Computed values

zirconium manganese silicide ZrMnSi [P6̄2m] by r²SCAN + SOC -> magnetocrystalline anisotropy constant -0.26 MJ/m³, E_MAE -0.078 meV per magnetic atom, spin magnetization 0.64 T
C₁₂H₁₃NO₄ [P1̄] by r²SCAN+rVV10 -> dNN(H–N) 1.02 Å, dNN(C–H) 1.08 Å, dNN(C–O) 1.22 Å, nearest-neighbour spacing d(C–C) 1.34 Å